DFT results

* Si-I, complex formed by Sb on a lattice site and a N interstitial, charge +1, spin 1/2, about Cs symmetry, nucleus: Si with 1 N at 1.73 Å and 2 Si at 2.29 Å, with the most spin: DD-PBE0 on HSE06 geometries (remark: sensitive to the k-mesh; the isotropic part lacks core polarization) ²⁹Si a_iso -119 MHz, ²⁹Si anisotropic HFCC A_aniso (A∥ = A_iso + 2A_aniso) -43.8 MHz
* β-Si3N4, Y-on-Si substitution, charge +1, spin 1, about Cs symmetry, nucleus: Si with 4 N at 1.70 to 1.78 Å, 1.78 Å from the atom with the most spin: r²SCAN on HSE06 geometries (remark: the isotropic part lacks core polarization) ²⁹Si a_iso 22.0 MHz, ²⁹Si anisotropic HFCC A_aniso (A∥ = A_iso + 2A_aniso) -0.53 MHz
* α-quartz SiO2 in P3221, F on O's site next to F on O's site, charge +1, spin 1/2, about C1 symmetry, nucleus: Si with 3 O at 1.59 to 1.60 Å, with the most spin: r²SCAN on HSE06 geometries (remark: this charge is never the stable one; the isotropic part lacks core polarization) ²⁹Si a_iso -534 MHz, ²⁹Si anisotropic HFCC A_aniso (A∥ = A_iso + 2A_aniso) -35.7 MHz
* sinoite (Si2N2O), complex formed by a F-on-O substitution and a vacancy on the Si sublattice, charge -1, spin 1, about C1 symmetry, nucleus: Si with 1 O at 1.62 Å and 3 N at 1.69 to 1.74 Å, 3.41 Å from the atom with the most spin: r²SCAN on HSE06 geometries (remark: the isotropic part lacks core polarization) ²⁹Si a_iso 17.4 MHz, ²⁹Si anisotropic HFCC A_aniso (A∥ = A_iso + 2A_aniso) -0.78 MHz
* 4H-SiC in P63mc, Co interstitial, 4H polytype, charge +1, spin 1, about C3v symmetry, nucleus: Si with 4 C at 1.86 to 1.93 Å and 1 Co at 2.52 Å, 2.52 Å from the atom with the most spin, mean of 3 alike: HSE06 (remark: the isotropic part lacks core polarization) ²⁹Si a_iso -6.90 MHz, ²⁹Si anisotropic HFCC A_aniso (A∥ = A_iso + 2A_aniso) -0.86 MHz
* zinc-blende Si0.5Ge0.5 in F-43m, complex formed by a B-on-Ge substitution and a vacancy on the Si sublattice, an ordered alloy, charge -1, spin 1, about C3v symmetry, nucleus: Si with 4 Ge at 2.40 to 2.42 Å, 2.42 Å from the atom with the most spin, mean of 3 alike: r²SCAN on HSE06 geometries (remark: the ground state is unsure; the isotropic part lacks core polarization) ²⁹Si a_iso -4.23 MHz, ²⁹Si anisotropic HFCC A_aniso (A∥ = A_iso + 2A_aniso) -1.01 MHz